{"compound": "Ru", "space_group": "P6_3/mmc", "system": "Ag impurity on the (0001) surface, stepped (01-19), unreconstructed, step type: A (close-packed, square microfacet), step sequence: alternating A/B, avg. terrace width: 10.5 Å, Ag line density: 1 per 8.1 Å of step, Ag adatom site: terrace fcc hollow", "method": "PBEsol", "height above the unrelaxed terrace [Å]": 2.16, "shortest Ag-Ru distance [Å]": 2.71}
{"compound": "Ag", "space_group": "Fm-3m", "system": "adsorbed S* on the (111) facet, fcc-hollow adsorption of S midway between close-packed steps (type B, triangular microfacet), 3-fold coordinated by terrace Ag, S–S spacing 8.6 Å in the step direction, unreconstructed vicinal (332) with 13.2 Å terraces", "method": "PBEsol", "height above the unrelaxed terrace [Å]": 1.64, "shortest S-Ag distance [Å]": 2.40}
{"compound": "Ni", "space_group": "Fm-3m", "system": "adsorbed atomic S on the (111) surface, unreconstructed, with the B step (close-packed, with a triangular microfacet), on the vicinal (332) surface with terraces 11.3 Å wide, one S per 7.3 Å of step, with S in the terrace's middle, in an fcc hollow, bonded to 3 Ni of the terrace", "method": "PBEsol", "height above the unrelaxed terrace [Å]": 1.55, "shortest S-Ni distance [Å]": 2.11}
{"compound": "Cu", "space_group": "Fm-3m", "system": "Sn impurity on the (100) surface, (9 -1 1) vicinal without reconstruction, Sn adatoms on 11.4 Å wide terraces separated by steps running along [011], Sn–Sn spacing 7.6 Å parallel to the steps", "method": "PBEsol", "height above the unrelaxed terrace [Å]": 1.85, "shortest Sn-Cu distance [Å]": 2.59}